DFT results

trigonal BaFeO₆I (112̄0) surface [#149], film thickness 5.2 Å by TASK (remark: not the ground state) => largest atomic spin magnetic moment 2.497 Bohr magnetons
monoclinic Ba₃Pt₇B₂ [#12] by r²SCAN => cell length a 9.873 Å, b lattice parameter 5.708 Å, lattice parameter c 8.549 Å
Sr2Pt2InSn3 [Cm], (010) surface, 8.9 Å film by GGA-PBEsol => N(E) within ~0.2 eV of EF 0.459 states/eV per atom
TiPtTe4 [P-3m1] by optB88-vdW => N(E) within ~0.4 eV of EF 0.545 states/eV per atom
Sc6RuGa2 [P-62m] by PET-OMat-S (machine-learned potential) => second-order elastic constant C44 44.05 GPa, Poisson's ratio νH in the Hill approximation 0.307, aggregate compressional wave velocity VP 4.932 km/s, aggregate shear-wave velocity VS 2.603 km/s, Debye characteristic temperature from elastic data 314.5 K
orthorhombic Cu₇Zn₂Ga₂ (010) surface [#44], film thickness 5.4 Å by HSE (remark: doubtful: it includes the strain energy of another functional's geometry) => surface energy σ 1.21 J/m²
MgInBi [F-43m], (110) surface, 7.4 Å film by WC => vacuum work function 3.85 eV
rhombohedral SnSiO₃ [#148], neutral interstitial tin (Snᵢ), simulation box of 30 atoms by HSE => computed largest eigenvalue gap in the neighborhood of the Fermi level 1.003 eV, computed gap between the highest occupied and lowest unoccupied levels 0.974 eV
rhombohedral Ti₃Fe₈Al [#160], neutral iron vacancy (V_Fe) (site 2 of 4), simulation box of 36 atoms by GGA-PBEsol (remark: doubtful) => N(E) within ~0.4 eV of EF 0.968 states/eV per atom, spin polarisation of the electronic states near the Fermi level -4.15 %, total magnetic moment per cell 27.62 Bohr magnetons, largest atomic spin magnetic moment 1.654 Bohr magnetons
tetragonal FeCu₈ (001) surface [#139], film thickness 3.5 Å by r²SCAN (remark: not the ground state) => surface energy σ 1.75 J/m²
triclinic ThTa₂O₇ [#2], neutral oxygen vacancy (V_O) (site 4 of 7), simulation box of 40 atoms by BEEF-vdW (remark: doubtful: the moment doesn't fit the electron count, so bands are partly filled on this k-mesh) => computed largest eigenvalue gap in the neighborhood of the Fermi level 2.459 eV, computed gap between the highest occupied and lowest unoccupied levels 0.000 eV
orthorhombic FeCoNi (001) surface [#62], film thickness 14.9 Å by GGA-PBEsol => N(E) within ~0.2 eV of EF 1.020 states/eV per atom, spin polarisation of the electronic states near the Fermi level -66.41 %, largest atomic spin magnetic moment 2.945 Bohr magnetons
monoclinic La₆Te₃SeS₂ (010) surface [#12], film thickness 19.3 Å by r²SCAN => vacuum work function 2.38 eV
monoclinic Mo₁₀Si₅P [#5], neutral antisite silicon on the molybdenum sublattice (Si_Mo) (6-fold site), simulation box of 32 atoms by r2SCAN+SOC => N(E) within ~0.4 eV of EF 0.667 states/eV per atom
orthorhombic Fe₂Co₂Pd₄As₃P [#42] by AM05 (remark: doubtful: it includes the strain energy of another functional's geometry) => energy relative to the composition-weighted average of FeCoPd₂P₂ and FeCoPd₂As₂ in their P4̄m2 forms -13.74 meV atom⁻¹
Ti4VPd3 [P4/mmm], (110) surface, 6.1 Å film by GGA-PBEsol => vacuum work function 4.21 eV
monoclinic W₂STe₃ [#6], sheet, layer count 1 by r2SCAN+rVV10 (remark: doubtful: it includes the strain energy of another functional's geometry) => ΔHf -0.22 eV per atom
monoclinic YHf₅N₆ [#12], neutral interstitial nitrogen (Nᵢ), 36-atom simulation cell, with respect to the elemental phases by rMS-RPBEl (remark: doubtful: it includes the strain energy of another functional's geometry) => formation enthalpy 2.71 eV
trigonal InGa₃P₃Sb [#156], substitutional zinc impurity at the gallium site (Zn_Ga) (next to 1 P and 3 Sb), on 1 of 12 sublattice sites by optPBE-vdW (remark: doubtful: the moment doesn't fit the electron count, so bands are partly filled on this k-mesh) => total magnetic moment per cell 0.567 Bohr magnetons, largest atomic spin magnetic moment 0.061 Bohr magnetons
perovskite lanthanum titanium trioxide (100) surface [#62], film thickness 5.6 Å by r²SCAN => mean NN distance 2.007 Å, separation of the film's two opposite outermost atomic planes 4.660 Å, min. internuclear distance 1.849 Å
monoclinic Cs₄Rb₄ZnHgBi₄ [#12] by HSE => electron effective mass 0.24 m0
trigonal Ti₂Sn₃S₆Se₄ [#156], neutral sulfur vacancy (V_S) (site 2 of 6), simulation box of 45 atoms by r2SCAN+D3(BJ) (remark: doubtful: the moment doesn't fit the electron count, so bands are partly filled on this k-mesh) => total magnetic moment per cell 1.675 Bohr magnetons, largest atomic spin magnetic moment 0.542 Bohr magnetons
SrCaHgAs2 [Cmc21], (100) surface, 8.7 Å film by SG4 => ionisation energy 3.85 eV
triclinic FeTi₂O₅ (ferrous dititanate) [#2], neutral oxygen vacancy (V_O) (next to 1 Fe and 3 Ti), simulation box of 32 atoms by HSE => computed largest eigenvalue gap in the neighborhood of the Fermi level 1.450 eV, computed gap between the highest occupied and lowest unoccupied levels 1.450 eV, total magnetic moment per cell 0.000 Bohr magnetons, largest atomic spin magnetic moment 3.604 Bohr magnetons
orthorhombic BaCu₃O₄ [#65] by BEEF-vdW (remark: doubtful: the run may have ended in a false, metastable or unconverged electronic or spin state) => largest atomic spin magnetic moment 0.000 Bohr magnetons
monoclinic Li₂BaSiSSe₃ [#8], substitutional tellurium impurity at the sulfur site (Te_S), on 1 of 8 sublattice sites by GW (G₀W₀@r2SCAN) => computed largest eigenvalue gap in the neighborhood of the Fermi level 3.370 eV, computed gap between the highest occupied and lowest unoccupied levels 3.370 eV
cubic ZrPdNiSn [#216], substitutional hafnium impurity at the zirconium site (Hf_Zr), on 1 of 8 sublattice sites by PET-MAD-S 1.6 (machine-learned potential) => substitution energy E_sub 0.13 eV
tetragonal CaNiCuSi₂ [#119], neutral nickel vacancy (V_Ni), simulation box of 25 atoms by r2SCAN+rVV10 => N(E) within ~0.4 eV of EF 0.450 states/eV per atom
orthorhombic Sr₂SnO₄ (distrontium stannate) [#64], substitutional indium impurity at the tin site (In_Sn), on 1 of 4 sublattice sites by AM05 (remark: doubtful: it includes the strain energy of another functional's geometry) => substitution energy E_sub 2.72 eV
CrRh₃, (100) film, around 8 Å in thickness by PBEsol+DMFT => largest screened d-shell local moment in the paramagnetic phase 3.765 Bohr magnetons, largest instantaneous d-shell magnetic moment 3.966 Bohr magnetons
TaMo2N3 [P-31m], (10-10) surface, 8.6 Å film by GGA-PBEsol => surface energy σ 2.80 J/m²
hexagonal BaGaGe [#194], substitutional lanthanum impurity at the barium site (La_Ba) (site 2 of 2), on 1 of 12 sublattice sites by HSEsol => N(E) within ~0.4 eV of EF 0.344 states/eV per atom